Calculated properties

the lanthanum palladium gallium silicide LaPd2GaSi [P4/nmm] was studied in r2SCAN, where its width of hyperbolic range equals 0.00 eV and its mean interband ε2 from 800 to 2500 nm equals 33.
Within r2SCAN, the Ni-Pt-In compound NiPtIn4 [P4/mmm] is found to have a unscreened plasma energy of free electrons of 7.27 eV, a least unscreened plasma energy over polarisations of 7.03 eV, a lowest plasmon of 12.63 eV, a plasmonic quality −ε1/ε2 at 633 nm of 0.47, a sunlight absorbed by an opaque piece of 28 % and a daylight through a 10 nm film of 33 %.
Within r2SCAN, ZrMoGe [Pnma] is found to have an elastic constant (C11) of 295 GPa, an elastic constant (C12) of 151 GPa, an elastic constant (C13) of 98.0 GPa, an elastic constant (C22) of 240 GPa, an elastic constant (C23) of 120 GPa and an elastic constant (C33) of 341 GPa.
the Ti-Ni-Ag compound Ti2Ni2Ag [P4/mbm] was studied in r2SCAN, where its mean Bader charge (Ti) equals 1.40 e, its mean Bader charge (Ni) equals -1.12 e and its mean Bader charge (Ag) equals -0.57 e.
the sodium strontium lanthanum hydride NaSrLaH6 [P3] was studied in r2SCAN, where its calculated least direct gap equals 3.93 eV.
Within r2SCAN, La4Ni3Ir [Pmm2] is found to have a mean Bader basin volume (La) of 23.4 Å³, a mean Bader basin volume (Ni) of 21.3 Å³ and a mean Bader basin volume (Ir) of 27.3 Å³.
Within r²SCAN+U, Mn3Cr2Nb(PO4)6 [P1] is found to have a mean Bader basin volume (Mn) of 9.3 Å³, a mean Bader basin volume (Cr) of 8.8 Å³, a mean Bader basin volume (Nb) of 9.1 Å³, a mean Bader basin volume (P) of 2.9 Å³ and a mean Bader basin volume (O) of 15.0 Å³.
Within r2SCAN, ScPd2Cd [Fm-3m] is found to have an interband ε2 (0.5 eV) of 41, an interband ε2 (0.75 eV) of 20, an interband ε2 (1 eV) of 7.7, an interband ε2 (1.25 eV) of 4.1, an interband ε2 (1.5 eV) of 2.9 and an interband ε2 (2 eV) of 7.0.
Within r²SCAN+U, the rubidium lead cerium chloride RbPb2CeCl8 [P2/m] is found to have a distance to the next valence band of its spin of 1.28 eV and a distance to the valence top of the other spin of 1.28 eV.
the Hf-Nb-Mo compound HfNb2Mo [P4/mmm] was studied in r2SCAN, where its resistivity times mean free path along worst axis equals 9.33 ×10⁻¹⁶ Ω m².
The 155Gd Mössbauer spectrum of Gd(OH)3 [P63/m] was studied in r2SCAN, where its isomer shift against a source in SmPd3 (Gd) equals 0.58 mm/s, its quadrupole coupling (Gd) equals -3.41 mm/s, its field gradient Vzz (Gd) equals -7.74 ×10²¹ V/m² and its field gradient's asymmetry (Gd) equals 0.00.
Within HSE06, the potassium calcium cerium selenide K2CaCeSe4 [P2/m] is found to have a calculated least direct gap of 2.01 eV, a calculated band gap with spin-orbit coupling of 1.65 eV and a calculated least direct gap with spin-orbit coupling of 1.84 eV.
PbGaSbO6 [P-31c] was studied in r2SCAN, where its electron effective mass equals 0.15 electron masses.
Within r²SCAN+U, the lanthanum cobalt hafnium oxide La2CoHfO6 [P21/c] is found to have an electrons per atom (filled shells, La 5d) of 1.2, a band centre from the valence band top (filled shells, La 5d) of -3.11 eV, an electrons per atom (filled shells, La 4f) of 0.2, a band centre from the valence band top (filled shells, La 4f) of -2.16 eV, an electrons per atom (filled shells, Co 3d) of 7.2 and a band centre from the valence band top (filled shells, Co 3d) of -2.43 eV.
Within r2SCAN, CsCl-type MgSc is found to have an interband ε2 (0.5 eV) of 31, an interband ε2 (0.75 eV) of 21, an interband ε2 (1 eV) of 15, an interband ε2 (1.25 eV) of 19, an interband ε2 (1.5 eV) of 21 and an interband ε2 (2 eV) of 17.
Within r²SCAN+rVV10, ordered Zr0.5Ti0.5Te2 [C2/m] is found to have an elastic constant (C44) of 31.3 GPa, an elastic constant (C55) of 21.0 GPa, an elastic constant (C66) of 13.8 GPa, an elastic constant (C15) of -8.2 GPa, an elastic constant (C25) of 1.4 GPa and an elastic constant (C35) of -12.1 GPa.
C6H10N4O8S2Zn [P-1] was studied in r²SCAN+rVV10 shifted to the HSE06 gap, where its onset of direct absorption at 1 per μm equals 6.24 eV, its calculated onset above band gap equals 0.05 eV, its onset of direct absorption at 10 per μm equals 6.30 eV, its direct absorption at 589 nm equals 0.00 per μm and its efficiency of an ideal solar cell 0.5 μm thick by direct absorption equals 0.0 %.
Within r²SCAN+U, the yttrium iron fluoride YFeF5 [C2/c] is found to have a volume of 15.0 Å³ per atom.
the Y-Fe compound Y2Fe [I4/mmm] was studied in r²SCAN+rVV10, where its mean Bader charge (Y) equals 0.98 e and its mean Bader charge (Fe) equals -1.96 e.
Within r2SCAN, the Y-Nb-Ru compound YNbRu2 [P4/mmm] is found to have a field gradient Vzz (Ru) of 1.97 ×10²¹ V/m², a field gradient's asymmetry (Ru) of 0.00, a quadrupole coupling size (Ru) of 21.9 MHz and a highest NQR line (Ru) of 6.57 MHz.
Within r²SCAN+rVV10, C6H18I4N2Pb [P21/c] is found to have a hole mass (along c) of 0.46 m_e, a hole mass (along b) of 0.46 m_e and a hole mass (normal to the bc plane) of 32 m_e.
Within r2SCAN, the Sc-Ti-Al compound ScTi2Al [Cmcm] is found to have a quadrupole coupling size (Al) of 12.2 MHz and a highest NQR line (Al) of 3.66 MHz.
Within r2SCAN, the Ni-Zn-Al compound Ni6ZnAl [P4/mmm] is found to have a colour CIELAB (L*) of 85, a colour CIELAB (a*) of -1, a colour CIELAB (b*) of 3 and a colour CIELAB (C*) of 4.
Within r2SCAN, Sc10C3Sb4 [I4/mmm] is found to have a unscreened plasma energy of free electrons of 2.99 eV, a least unscreened plasma energy over polarisations of 1.86 eV, a lowest plasmon of 15.91 eV, a sunlight absorbed by an opaque piece of 55 %, a daylight through a 10 nm film of 48 % and a width of hyperbolic range of 0.00 eV.